r2SCAN run on BiMnIn2S6 (P-1) finished: band centre from the valence band top (filled shells, In 5s) = -6.61 eV, electrons per atom (filled shells, In 5p) = 1.5, electrons per atom (filled shells, S 3p) = 4.7, band centre from the valence band top (filled shells, S 3p) = -2.44 eV
r2SCAN+rVV10 run on ZnBa₂Si₂S₇ (C2/c) finished: band centre from the valence band top (filled shells, S 3p) = -1.90 eV
r2SCAN+rVV10 run on MnMgSb₂S₄Br₂ (C2/m) finished: band centre from the valence band top (filled shells, S 3p) = -3.14 eV, electrons per atom (filled shells, Br 4p) = 5.7, band centre from the valence band top (filled shells, Br 4p) = -2.55 eV
r2SCAN+rVV10 run on Y₂Rb₂TeSe₃ (P3m1) finished: band centre from the valence band top (filled shells, Te 5p) = -1.59 eV, electrons per atom (filled shells, Se 4p) = 4.9, band centre from the valence band top (filled shells, Se 4p) = -2.26 eV
r2SCAN run on ZrCu₂Ba₂S₅ (C2/m) finished: band centre from the valence band top (filled shells, S 3p) = -3.38 eV
r2SCAN+rVV10 run on TlCs₆As₃ (P2₁/m) finished: band centre from the valence band top (filled shells, As 4s) = -9.05 eV, electrons per atom (filled shells, As 4p) = 4.4, band centre from the valence band top (filled shells, As 4p) = -0.71 eV
r2SCAN+rVV10 run on UTe₂I₂ (C2/m) finished: band centre from the valence band top (filled shells, Te 5p) = -2.06 eV, electrons per atom (filled shells, I 5p) = 5.1, band centre from the valence band top (filled shells, I 5p) = -2.35 eV
r2SCAN+rVV10 run on AuLaSrTe₃ (Pnma) finished: band centre from the valence band top (filled shells, Te 5s) = -10.81 eV, electrons per atom (filled shells, Te 5p) = 4.7, band centre from the valence band top (filled shells, Te 5p) = -2.21 eV
r2SCAN+rVV10 run on In₂BaAs₂ (P2/m) finished: band centre from the valence band top (filled shells, As 4s) = -10.61 eV, electrons per atom (filled shells, As 4p) = 4.1, band centre from the valence band top (filled shells, As 4p) = -2.55 eV
r2SCAN+rVV10 run on CeTe₂Br₂ (C2/m) finished: band centre from the valence band top (filled shells, Te 5p) = -2.24 eV, electrons per atom (filled shells, Br 4p) = 5.3, band centre from the valence band top (filled shells, Br 4p) = -2.88 eV
r2SCAN+rVV10 run on Cs2TlBaBr6 (P21/c) finished: band centre from the valence band top (filled shells, Ba 5p) = -12.16 eV, electrons per atom (filled shells, Br 4p) = 5.6, band centre from the valence band top (filled shells, Br 4p) = -1.98 eV
r2SCAN+rVV10 run on PaSe₂I₂ (C2/m) finished: band centre from the valence band top (filled shells, I 5p) = -3.29 eV
r2SCAN run on Ag₂SrSiSe₂S₂ (C2) finished: band centre from the valence band top (filled shells, S 3p) = -4.11 eV
r2SCAN run on Na5SnAs3 (P21/c) finished: band centre from the valence band top (filled shells, As 4p) = -1.42 eV
r2SCAN run on Ba2CrNbS6 (C2/m) finished: band centre from the valence band top (filled shells, S 3p) = -2.34 eV
r2SCAN+rVV10 run on Pa₂LiK₃Se₆ (C2/m) finished: band centre from the valence band top (filled shells, Se 4p) = -2.91 eV
r2SCAN run on Cu2CoSiS4 (I-42m) finished: band centre from the valence band top (filled shells, S 3p) = -4.52 eV
r2SCAN+rVV10 run on HfCu₂Cs₂Te₄ (C222) finished: band centre from the valence band top (filled shells, Te 5s) = -10.83 eV, electrons per atom (filled shells, Te 5p) = 4.7, band centre from the valence band top (filled shells, Te 5p) = -2.28 eV
r2SCAN run on SrCuAsSe3 (P21/m) finished: band centre from the valence band top (filled shells, Se 4p) = -3.39 eV
r2SCAN+rVV10 run on Al₂BaTe₄ (Cccm) finished: band centre from the valence band top (filled shells, Te 5p) = -1.65 eV
r2SCAN+rVV10 run on Zn2InGaCl6 (C2/c) finished: band centre from the valence band top (filled shells, Ga 4s) = -2.67 eV, electrons per atom (filled shells, Ga 4p) = 0.7, electrons per atom (filled shells, Cl 3p) = 5.6, band centre from the valence band top (filled shells, Cl 3p) = -2.27 eV
r2SCAN+rVV10 run on Na3Sc2UTe6 (C2/m) finished: band centre from the valence band top (filled shells, Te 5s) = -11.32 eV, electrons per atom (filled shells, Te 5p) = 4.8, band centre from the valence band top (filled shells, Te 5p) = -2.91 eV
r2SCAN+rVV10 run on Cs2GaBr5 (I4mm) finished: band centre from the valence band top (filled shells, Br 4p) = -1.36 eV
r2SCAN+rVV10 run on ThCs₂Br₄Cl₂ (C2/m) finished: band centre from the valence band top (filled shells, Br 4p) = -1.02 eV, electrons per atom (filled shells, Cl 3p) = 5.5, band centre from the valence band top (filled shells, Cl 3p) = -1.58 eV
r2SCAN+U run on PuRbCs₂Br₆ (P2₁/c) finished: band centre from the valence band top (filled shells, Pu 5f) = -0.56 eV, electrons per atom (filled shells, Br 4p) = 5.5, band centre from the valence band top (filled shells, Br 4p) = -1.87 eV
r2SCAN+rVV10 run on BiBrCl₄ (C2/c) finished: band centre from the valence band top (filled shells, Cl 3p) = -1.92 eV
r2SCAN+rVV10 run on GdKFr₂I₆ (Fm-3m) finished: band centre from the valence band top (filled shells, I 5p) = -1.03 eV
r2SCAN+rVV10 run on Rb2CdSiTe4 (I-42m) finished: band centre from the valence band top (filled shells, Te 5s) = -10.15 eV, electrons per atom (filled shells, Te 5p) = 4.7, band centre from the valence band top (filled shells, Te 5p) = -1.49 eV
r2SCAN+rVV10 run on GaRb₅Cl₆ (C2/m) finished: band centre from the valence band top (filled shells, Cl 3p) = -1.54 eV
r2SCAN+rVV10 run on MgLaRbBr₆ (P-31c) finished: band centre from the valence band top (filled shells, Br 4p) = -0.90 eV
r2SCAN+rVV10 run on PtC₈H₁₂S₄ (P-1) finished: band centre from the valence band top (filled shells, S 3p) = -3.70 eV
r2SCAN+rVV10 run on ZrMnBa₂S₅ (Cmc2₁) finished: band centre from the valence band top (filled shells, S 3p) = -2.27 eV